{"compound": "tin-oxo resist model compound Sn(CH3)(OH)2-OSn(OH)2CH3 undergoing Sn–O cleavage by HCl in aqueous medium", "system": "route starting with metal binding of the new group, in 1 M pre-associated etchant with 3 extra explicit solvent waters", "method": "LC-ωPBE-D3(BJ)/SMD//B3LYP-D4", "remark": "this method missed its lab check; the vibrations don't confirm a saddle; the metal has fewer neighbors than in many solids, so may react far more easily than its film; the metal may hold too few waters; ωB97M-V's barriers on metals are below measured ones; forms with a further bridge, which can be much lower, were left out", "activation free energy at 25 °C (largest rise from the reactants or any earlier minimum) [kJ/mol]": 16.3, "log₁₀(k_TST/s⁻¹) per bond (25 °C, [preassociated etchant] = 1 M)": 9.9}
{"compound": "solution-phase oxidation by HO2⁻ of the Si–Si linkage in Si(SiH3)F2–SiH3 (a cluster mimicking silicon, with water as solvent)", "system": "stepwise oxidative pathway, 1 M etchant, 2 added explicit waters", "method": "LC-ωPBE-D3(BJ)/SMD//B3LYP-D4", "remark": "this method missed its lab check", "activation free energy at 25 °C (largest rise from the reactants or any earlier minimum) [kJ/mol]": 40.6, "log10 of the reaction rate per bond in 1/s from the Eyring equation at 25 °C with 1 M etchant": 5.7}
{"compound": "SiF3-N(SiH3)2 + HF reaction in water (Si–N bond breaking, silicon nitride cluster model)", "system": "etchant at 1 mol/L, no additional explicit waters, associative path", "method": "ωB97M-V/SMD//B3LYP-D4", "remark": "this method missed its lab check; ωB97M-V's Si-N barriers are far below those from measured etch rates", "activation free energy at 25 °C (largest rise from the reactants or any earlier minimum) [kJ/mol]": 96.1, "log10 of the reaction rate per bond in 1/s from the Eyring equation at 25 °C with 1 M etchant": -4.1, "log10 of the dilute-limit bimolecular TST rate constant per bond in M⁻¹ s⁻¹ at 25 °C": -4.1}
{"compound": "HF2⁻-induced Si–Si cleavage of Si(OH)3-Si(SiH3)3 in water (cluster model for Si)", "system": "1 M etchant, 3 more waters treated explicitly, associative channel", "method": "r2SCAN-D4/SMD//B3LYP-D4", "remark": "this method missed its lab check", "activation free energy at 25 °C (largest rise from the reactants or any earlier minimum) [kJ/mol]": 42.1, "log10 of the reaction rate per bond in 1/s from the Eyring equation at 25 °C with 1 M etchant": 5.4}
{"compound": "SiF3-NHSiH3 + HF reaction in water (Si–N bond breaking, silicon nitride cluster model)", "system": "etchant at 1 mol/L, no additional explicit waters, associative path", "method": "r2SCAN-D4/SMD//B3LYP-D4", "remark": "this method missed its lab check; ωB97M-V's Si-N barriers are far below those from measured etch rates", "activation free energy at 25 °C (largest rise from the reactants or any earlier minimum) [kJ/mol]": 71.3, "log10 of the reaction rate per bond in 1/s from the Eyring equation at 25 °C with 1 M etchant": 0.3}
{"compound": "OH⁻-induced splitting of InF2(H2O)-OIn(OH)2(H2O) (In2O3 model cluster) at its In–O bond under aqueous conditions", "system": "reactants plus 3 explicit H2O, etchant conc. 1 M, hydrolysis route", "method": "r2SCAN-D4/SMD//B3LYP-D4", "remark": "this method missed its lab check; the metal has fewer neighbors than in many solids, so may react far more easily than its film; the metal may hold too few waters; ωB97M-V's barriers on metals are below measured ones; forms with a further bridge, which can be much lower, were left out", "activation free energy at 25 °C (largest rise from the reactants or any earlier minimum) [kJ/mol]": 29.2, "log10 of the reaction rate per bond in 1/s from the Eyring equation at 25 °C with 1 M etchant": 7.7}
{"compound": "Si-O bond cleavage in the Si(OH)3-OC2H5 cluster model of deposited SiO2 by H3PO4 in aqueous solution", "system": "associative alternative to the lowest reaction path identified, at 1 M etchant with 3 more explicit waters", "method": "LC-ωPBE-D3(BJ)/SMD//B3LYP-D4", "remark": "this method missed its lab check", "activation free energy at 25 °C (largest rise from the reactants or any earlier minimum) [kJ/mol]": 62.7}
{"compound": "Si–O bond cleavage in Si(OH)3-OSi(OH)3 (a cluster model of SiO2) by H3PO4 in aqueous solution", "system": "associative alternative to the lowest reaction path identified, at 1 M etchant with 2 more explicit waters", "method": "ωB97M-V/SMD//B3LYP-D4", "remark": "this method missed its lab check", "activation free energy at 25 °C (largest rise from the reactants or any earlier minimum) [kJ/mol]": 70.5}
{"compound": "Si(NH2)2(OH)-OSiH3 + H2F3⁻ reaction in water (Si–O cleavage, silicon oxynitride cluster model)", "system": "associative alternative to the lowest reaction path identified, at 1 M etchant with 3 more explicit waters", "method": "ωB97M-V/C-PCM//B3LYP-D4", "remark": "this method missed its lab check", "activation free energy at 25 °C (largest rise from the reactants or any earlier minimum) [kJ/mol]": 102.0}
{"compound": "NH3-assisted hydrolysis of the Si–O bond in the SiO2 cluster model Si(OSiH3)3-OSiH3 in aqueous solution", "system": "1 M etchant, 3 more waters treated explicitly, associative channel", "method": "ωB97M-V/SMD//B3LYP-D4", "remark": "this method missed its lab check", "activation free energy at 25 °C (largest rise from the reactants or any earlier minimum) [kJ/mol]": 69.4, "log10 of the reaction rate per bond in 1/s from the Eyring equation at 25 °C with 1 M etchant": 0.6, "log10 of the dilute-limit bimolecular TST rate constant per bond in M⁻¹ s⁻¹ at 25 °C": 0.6}
{"compound": "Si-Ge bond breaking by H2O in the water-solvated Si(OH)F2-GeH3 cluster model of SiGe", "system": "associative pathway in pure water, 3 extra explicit H2O", "method": "r2SCAN-D4/SMD//B3LYP-D4", "remark": "this method missed its lab check; ωB97M-V's barriers for Ge and SiGe are far above those from measured etch rates", "activation free energy at 25 °C (largest rise from the reactants or any earlier minimum) [kJ/mol]": 58.0, "log10 of the Eyring rate constant per bond (s⁻¹) in pure water at 25 °C": 2.6}
{"compound": "Si–N scission reaction between F⁻ and a water-solvated silicon nitride cluster (SiF3-N(SiH3)2)", "system": "explicit solvation +1 H₂O, etchant 1 mol·L⁻¹, associative alternative to the lowest path located", "method": "ωB97M-V/SMD//B3LYP-D4", "remark": "this method missed its lab check; rough, as a constrained structure stands in for a saddle; with so few waters the barrier may be far off; ωB97M-V's Si-N barriers are far below those from measured etch rates", "activation free energy at 25 °C (largest rise from the reactants or any earlier minimum) [kJ/mol]": 70.9}
{"compound": "the aqueous oxidation of the Si-H bond of Si(OH)-H on an edge of a ten-atom cage cut from silicon and capped with H, as on a (100) face (a cluster model of silicon) by peracetic acid with HF", "system": "3 further explicit waters, etchant at 1 mol/L, its parts already together, an alternative to the lowest path found, one-step oxidation", "method": "LC-ωPBE-D3(BJ)/SMD//B3LYP-D4", "remark": "this method missed its lab check", "activation free energy at 25 °C (largest rise from the reactants or any earlier minimum) [kJ/mol]": 137.9}
{"compound": "hydrolysis of the Si–F bond of Si(OH)3-F in water", "system": "associative pathway in pure water, 4 extra explicit H2O", "method": "ωB97M-V/SMD//B3LYP-D4", "remark": "this method missed its lab check", "activation free energy at 25 °C (largest rise from the reactants or any earlier minimum) [kJ/mol]": 73.6, "log10 of the Eyring rate constant per bond (s⁻¹) in pure water at 25 °C": -0.1}